β-Ga2O3 (100) covered by Zr2Rh | r2SCAN meta-GGA | interface energy E_int -4.37 J/m^2
CdS (10-10) covered by WSi2 | r2SCAN meta-GGA | interface energy E_int 1.65 J/m^2
InGaAs2 (110) covered by TaRh3 | r2SCAN meta-GGA | interface energy E_int 0.85 J/m^2
Ca5Au2 on ZnO(10-10) | r2SCAN meta-GGA | interface energy E_int -2.81 J/m^2
InAs (110) covered by Zr | r2SCAN meta-GGA | interface energy E_int -1.55 J/m^2
Zr3Ir on GaN(0001) | r2SCAN meta-GGA | interface energy E_int -0.94 J/m^2
c-BN (001) covered by ErAs | r2SCAN meta-GGA | interface energy E_int 3.93 J/m^2
TiSi2 on AlGaN2(10-10) | r2SCAN meta-GGA | interface energy E_int 0.36 J/m^2
ZnSe (110) covered by RhSn2 | r2SCAN meta-GGA | interface energy E_int 1.03 J/m^2
AlGaSb2 (001) covered by NbB | r2SCAN meta-GGA | interface energy E_int 1.53 J/m^2
Ta on AlAs(001) | r2SCAN meta-GGA | interface energy E_int 0.92 J/m^2
c-BN (110) covered by Ta3Au | r2SCAN meta-GGA | interface energy E_int 3.61 J/m^2
Dy on β-Ga2O3(-201) | r2SCAN meta-GGA | interface energy E_int -7.17 J/m^2
ZnO (0001) covered by NiBi2 | r2SCAN meta-GGA | interface energy E_int 1.15 J/m^2
AlN (000-1) covered by TaGe2 | r2SCAN meta-GGA | interface energy E_int 2.48 J/m^2
SiGe (001) covered by RhPb2 | r2SCAN meta-GGA | interface energy E_int 0.25 J/m^2